Computed values

formula, space group, case, method, remark, result
PtCu5, C2/m, "(100) surface, 12.9 Å film", PBE, -, density of states at the Fermi level 0.363 states/eV per atom
B11 ZrAg, -, "neutral Zr vacancy (VZr), 32-atom supercell", r2SCAN, -, average nearest-neighbor outward relaxation at the defect site -0.076 angstrom; displacement d_max of the most displaced host atom 0.241 angstrom
MgAl2H8, -, "Pb substituting for Al in a sheet, 1 in 8", PBE, "doubtful: the moment doesn't fit the electron count, so bands are partly filled on this k-mesh", total spin magnetic moment of the cell 0.506 Bohr magnetons; largest on-site spin moment 0.076 Bohr magnetons
Ge2PBr, "Pmn21, orthorhombic", "two-dimensional crystal, 1-layer", LDA, -, directional harmonic mean hole mass ⟨1/mh*⟩⁻¹ 0.621 m₀
SrPd2As2, "I4/mmm, tetragonal", "Ag-on-Pd substitution (AgPd), 25% Ag-doped", TPSS, -, density of states within about 0.4 eV of the Fermi energy 0.357 states/eV per atom
InAl2N3 (11-20) surface, "P3m1, trigonal", 4.9 Å thick layer, PBE, -, mean nearest-neighbor separation 1.882 angstrom; slab thickness d between the centres of the outermost atoms 3.716 angstrom; shortest interatomic distance d_min 1.798 angstrom
In2GaAlSb4, "P1, triclinic", "Ge-on-Ga substitution (GeGa), site fraction 1/4", PET-MAD-S 1.6+D3(BJ) (machine-learned potential), -, ΔE_sub 0.81 eV
ZrWN2, P3, "neutral Zr vacancy (6-fold site), 36-atom cell, from the pure elements", PBEsol, -, energy of formation 4.43 eV
Ga5P2As2Sb, "R3m, rhombohedral", -, MACE-MPA-0 (machine-learned potential), -, bulk elastic modulus 64 GPa
CuGaW2O8, P2, "neutral Cu-on-W antisite (6-fold site), 24-atom cell, from the pure elements", PBE, -, energy of formation 8.03 eV
Ga2Al2P3Sb, "R3m, rhombohedral", "neutral native Al interstitial (Al_i), 32-atom supercell", LDA, -, displacement d_max of the most displaced host atom 2.522 angstrom
CoNiSi4, "R-3m, rhombohedral", "neutral H interstitial (H_i), 24-atom cell, chemical potentials of the pure elements", MACE-MPA-0 (machine-learned potential), -, energy of formation 1.14 eV
Cd2HgS2Te, P3m1, -, PET-OMAD-S (machine-learned potential), -, mean atomic volume 27.8 Å3/atom
ZnCl2, R-3m, "sheet, 4 layers", PBE+D3(BJ), -, ionization potential (IP) 7.79 eV
Sn2PtS2Se4, "Cm, monoclinic", "Br-on-S substitution (BrS) (next to 2 Pt and 1 Sn), site fraction 1/6", PBE+D3(BJ), -, a-axis lattice constant 13.07 angstrom; b-axis length 3.786 angstrom; unit-cell edge length c 8.519 angstrom; average distance from the dopant site to its 3 nearest neighbors 2.760 angstrom; ΔV/V (per-atom volumes) 0.688 %
Heusler LuAu2In, -, "Al-on-In substitution (AlIn), site fraction 1/8", PET-OMat-S (machine-learned potential), -, ΔE_sub -0.31 eV